DFT results

Within r²SCAN on HSE06 geometries, the O_{N}-Ti_{Al} complex in w-AlN (charge -1, spin 3/2, about C1 symmetry, nucleus: O with 3 Al at 1.80 to 1.91 Å and 1 Ti at 2.16 Å, part of the defect, 2.16 Å from the atom with the most spin) (remark: in a test radical the isotropic part was over 25% off the all-electron value) is found to have an isotropic hyperfine parameter a for ¹⁷O of -23.7 MHz and an A_dip(¹⁷O) (A∥ = A_iso + 2A_dip) of 2.19 MHz.
Within PBEsol on HSE06 geometries, F on O's site next to W on Hf's site in HfZrO4 (Pc) (polar orthorhombic phase, Hf and Zr in alternate (001) planes, charge 0, spin 3/2, on the O site with 2 Hf and 1 Zr at a mean 2.11 Å, about C1 symmetry, nucleus: O with 2 Zr at 2.12 to 2.25 Å, 1 W at 2.16 Å and 1 Hf at 2.23 Å, 2.16 Å from the atom with the most spin) is found to have an isotropic hyperfine parameter a for ¹⁷O of -1.88 MHz, an A_dip(¹⁷O) (A∥ = A_iso + 2A_dip) of 1.68 MHz, a CQ(¹⁷O) of -1.57 MHz and a net unpaired spin inside the atomic Voronoi polyhedron of 0.089 electrons.
The Zr_{Y}-O_{i} complex in cubic O3Y2 (No. 206) (charge 0, spin 1/2, on the Y site with 6 O at a mean 2.28 Å, about C1 symmetry, nucleus: O with 1 Zr at 2.12 Å, 1 O at 2.17 Å and 3 Y at 2.30 to 2.52 Å, part of the defect and with the most spin) was studied in HSE06 hybrid DFT (remark: this charge is never the stable one), where its isotropic hyperfine parameter a for ¹⁷O equals -53.7 MHz, its A_dip(¹⁷O) (A∥ = A_iso + 2A_dip) equals -95.1 MHz, its CQ(¹⁷O) equals -10.7 MHz, its quadrupole asymmetry parameter equals 0.09, its net unpaired spin inside the atomic Voronoi polyhedron equals 0.605 electrons and its PAW-sphere s spin population of the atom equals 0.011 electrons.
Within r²SCAN on HSE06 geometries, the N_{O}-Si_{Al} complex in theta-Al2O3 (charge +1, spin 1/2, on the Al site with 4 O at a mean 1.77 Å and the O site with 3 Al at a mean 1.79 Å, about C1 symmetry, nucleus: O with 1 Si at 1.64 Å and 2 Al at 1.97 to 1.98 Å, 2.69 Å from the atom with the most spin) (remark: in a test radical the isotropic part was over 25% off the all-electron value) is found to have an isotropic hyperfine parameter a for ¹⁷O of -3.58 MHz and an A_dip(¹⁷O) (A∥ = A_iso + 2A_dip) of -4.34 MHz.
The Al_{Ti}-F_{O} complex in anatase O2Ti (No. 141) (charge +1, spin 1/2, about C1 symmetry, nucleus: O with 3 Ti at 1.92 to 1.99 Å, 2.73 Å from the atom with the most spin) was studied in DD-PBE0 on HSE06 geometries (remark: a lower, rearranged state exists), where its isotropic hyperfine parameter a for ¹⁷O equals -7.81 MHz, its A_dip(¹⁷O) (A∥ = A_iso + 2A_dip) equals -7.06 MHz, its CQ(¹⁷O) equals -1.11 MHz and its net unpaired spin inside the atomic Voronoi polyhedron equals 0.041 electrons.
The Pt_{Sn} defect in tetragonal rutile O2Sn (charge +1, spin 1/2, about D2h symmetry, nucleus: O with 1 Pt at 1.94 Å and 2 Sn at 2.16 Å, 1.94 Å from the atom with the most spin, mean of 2 alike) was studied in r²SCAN on HSE06 geometries (remark: in a test radical the isotropic part was over 25% off the all-electron value), where its isotropic hyperfine parameter a for ¹⁷O equals -23.6 MHz and its A_dip(¹⁷O) (A∥ = A_iso + 2A_dip) equals -29.9 MHz.
The Al_{Ge}-V_{O} complex in rutile GeO2 (No. 136) (charge 0, spin 1/2, about C2v symmetry, nucleus: O with 3 Ge at 1.87 to 1.93 Å, 1.87 Å from the atom with the most spin) was studied in HSE06 hybrid DFT (remark: this charge is never the stable one), where its isotropic hyperfine parameter a for ¹⁷O equals -164 MHz, its A_dip(¹⁷O) (A∥ = A_iso + 2A_dip) equals -16.1 MHz, its CQ(¹⁷O) equals 9.01 MHz, its quadrupole asymmetry parameter equals 0.03, its net unpaired spin inside the atomic Voronoi polyhedron equals 0.108 electrons and its PAW-sphere s spin population of the atom equals 0.018 electrons.
The Cl_{O}-F_{O} complex in monoclinic O2Zr (No. 14) (charge +1, spin 1/2, on the O site with 3 Zr at a mean 2.09 Å and the O site with 3 Zr at a mean 2.09 Å, about C1 symmetry, nucleus: O with 4 Zr at 2.14 to 2.27 Å, 2.17 Å from the atom with the most spin) was studied in PBEsol on HSE06 geometries, where its isotropic hyperfine parameter a for ¹⁷O equals 2.67 MHz, its A_dip(¹⁷O) (A∥ = A_iso + 2A_dip) equals -2.79 MHz, its CQ(¹⁷O) equals -0.79 MHz and its net unpaired spin inside the atomic Voronoi polyhedron equals 0.033 electrons.
The Mn_{Hf} defect in zircon-type HfO4Si (charge -1, spin 2, about C2v symmetry, nucleus: O with 1 Si at 1.61 Å, 1 Hf at 2.07 Å and 1 Mn at 2.22 Å, 2.22 Å from the atom with the most spin, mean of 2 alike) was studied in HSE06 hybrid DFT, where its isotropic hyperfine parameter a for ¹⁷O equals -8.60 MHz, its A_dip(¹⁷O) (A∥ = A_iso + 2A_dip) equals -1.94 MHz, its CQ(¹⁷O) equals -3.01 MHz, its quadrupole asymmetry parameter equals 0.71, its net unpaired spin inside the atomic Voronoi polyhedron equals 0.040 electrons and its PAW-sphere s spin population of the atom equals 0.004 electrons.
Ir on Ti's site in tetragonal SrTiO3 (I4/mcm) (charge +1, spin 1, about C1 symmetry, nucleus: O with 1 Ti at 1.94 Å, 1 Ir at 1.98 Å and 2 Sr at 2.68 to 2.69 Å, 1.98 Å from the atom with the most spin) was studied in r²SCAN on HSE06 geometries (remark: some of the distortion may be the host's own; in a test radical the isotropic part was over 25% off the all-electron value), where its isotropic hyperfine parameter a for ¹⁷O equals -2.62 MHz and its A_dip(¹⁷O) (A∥ = A_iso + 2A_dip) equals -3.95 MHz.
Within PBEsol on HSE06 geometries, the Ca_{Hf}-Nb_{Hf} complex in monoclinic HfO2 (charge -2, spin 1/2, about C1 symmetry, nucleus: O with 3 Hf at 2.08 to 2.28 Å and 1 Nb at 2.27 Å, 2.27 Å from the atom with the most spin) is found to have an isotropic hyperfine parameter a for ¹⁷O of 0.36 MHz, an A_dip(¹⁷O) (A∥ = A_iso + 2A_dip) of -3.32 MHz and a net unpaired spin inside the atomic Voronoi polyhedron of 0.034 electrons.
Within HSE06 hybrid DFT, the Al_{Si}-Sn_{Si} complex in alpha-quartz O2Si (charge +1, spin 1, about C1 symmetry, nucleus: O with 2 Si at 1.59 to 1.64 Å, 4.72 Å from the atom with the most spin) (remark: HSE06, which gave the structure, may spread the hole too far) is found to have an isotropic hyperfine parameter a for ¹⁷O of -6.68 MHz, an A_dip(¹⁷O) (A∥ = A_iso + 2A_dip) of -7.78 MHz, a CQ(¹⁷O) of -4.71 MHz, a quadrupole asymmetry parameter of 0.45, a net unpaired spin inside the atomic Voronoi polyhedron of 0.085 electrons and a PAW-sphere s spin population of the atom of 0.002 electrons.